Simulation summary

CdI2-type SiS2
functional: PBE+D3
energy relative to the Ibam structure: 79.02 meV/atom